DFT results

vdW-DF-C09 gives ScSbS₂ (No. 15) a mean density of states in a window of roughly ±0.4 eV centred on E_F of 0.171 states/eV per atom.

r2SCAN gives BaMg₂AuZn (No. 107) a mean density of states in a window of roughly ±0.4 eV centred on E_F of 0.621 states/eV per atom.

r2SCAN predicts that a Sr-on-Ti substitution (6-fold site) in ε-titanium(II) oxide (1 in 18) has a mean density of states in a window of roughly ±0.4 eV centred on E_F of 0.199 states/eV per atom.

r2SCAN predicts that Ni₂Se₃ (No. 148) has a mean density of states in a window of roughly ±0.4 eV centred on E_F of 0.557 states/eV per atom.

HSE06 predicts that Li substituting for Zn in Ru2ZnAl3 (P4/mmm) (1 in 4) (remark: doubtful) has a mean density of states in a window of roughly ±0.4 eV centred on E_F of 0.213 states/eV per atom.

HSE06 predicts that a Bi-on-Si substitution (next to 1 Ge, 4 Si and 5 W) in W₃GeSi₅ (No. 42) (1 in 15) has a mean density of states in a window of roughly ±0.4 eV centred on E_F of 0.132 states/eV per atom.

HSE06+D3(BJ) predicts that Hf₂NbS₃Te₃ (No. 156) has a mean density of states in a window of roughly ±0.4 eV centred on E_F of 0.345 states/eV per atom.

BEEF-vdW predicts that Sc₄Rh₃Cu (No. 123) has a mean density of states in a window of roughly ±0.4 eV centred on E_F of 0.534 states/eV per atom.

rMS-RPBEl predicts that TiCrP (No. 189) has a mean density of states in a window of roughly ±0.4 eV centred on E_F of 0.610 states/eV per atom.

PBEsol gives a Ni-on-Al substitution (site 2 of 2) in MgZr₁₂Al₃ (No. 123) (1 in 6) a mean density of states in a window of roughly ±0.4 eV centred on E_F of 0.956 states/eV per atom.

r2SCAN gives Zn substituting for Ir in IrNi6Cu (P4/mmm) (1 in 4) a mean density of states in a window of roughly ±0.4 eV centred on E_F of 0.981 states/eV per atom, a spin polarization P close to the Fermi level of -53.29 %, a net magnetic moment of the simulation cell (spin only) of 18.52 μ_B and a largest atomic spin magnetic moment of 1.022 μ_B.

r2SCAN predicts that a neutral Te-on-In antisite defect (site 1 of 2) in NiIn₂Te₄ (No. 82) (35-atom cell) has a mean density of states in a window of roughly ±0.4 eV centred on E_F of 0.694 states/eV per atom.

SCAN+rVV10 gives YbNi₂ (No. 227) a mean density of states in a window of roughly ±0.4 eV centred on E_F of 0.736 states/eV per atom.

OFR2 predicts that RhPt₁₂In₃ (No. 123) has a mean density of states in a window of roughly ±0.4 eV centred on E_F of 0.917 states/eV per atom.

OFR2 predicts that a neutral Rh vacancy (8-fold site) in Mg₄Rh₃Ni (No. 166) (32-atom cell) has a mean density of states in a window of roughly ±0.4 eV centred on E_F of 0.627 states/eV per atom.

PBEsol gives a neutral native O interstitial in Sc₆NbO₁₂ (No. 148) (38-atom cell) a mean density of states in a window of roughly ±0.4 eV centred on E_F of 0.445 states/eV per atom.

AM05 predicts that CaZn (No. 194) has a mean density of states in a window of roughly ±0.4 eV centred on E_F of 0.783 states/eV per atom.

mBEEF gives a neutral Ag vacancy (next to 11 Ag and 1 Cr) in CrAg₈ (No. 139) (27-atom cell) a mean density of states in a window of roughly ±0.4 eV centred on E_F of 0.280 states/eV per atom, a net magnetic moment of the simulation cell (spin only) of 13.92 μ_B and a largest atomic spin magnetic moment of 4.141 μ_B.

BLYP predicts that TiMnCo₄ (No. 216) has a mean density of states in a window of roughly ±0.4 eV centred on E_F of 1.192 states/eV per atom, a spin polarization P close to the Fermi level of -38.28 % and a largest atomic spin magnetic moment of 3.299 μ_B.

MS0 predicts that an Al-on-Ga substitution in BaRh₂GaAs (No. 107) (1 in 5) has a mean density of states in a window of roughly ±0.4 eV centred on E_F of 0.296 states/eV per atom.

PBEsol predicts that Ti substituting for Zr (next to 2 Nb and 6 Rh) in Zr6NbRh5 (C2/m) (1 in 12) has a mean density of states in a window of roughly ±0.4 eV centred on E_F of 0.763 states/eV per atom.

rSCAN gives a neutral N-on-P antisite defect in In₄N₂PAs (No. 156) (32-atom cell) a mean density of states in a window of roughly ±0.4 eV centred on E_F of 0.094 states/eV per atom.

r2SCAN gives a Cr-on-Mo substitution in Nb₄MoSi₃ (No. 15) (1 in 4) a mean density of states in a window of roughly ±0.4 eV centred on E_F of 0.569 states/eV per atom.

r2SCAN gives a neutral Y vacancy (20-fold site) in YCuAl₂ (No. 12) (36-atom cell) a mean density of states in a window of roughly ±0.4 eV centred on E_F of 0.507 states/eV per atom.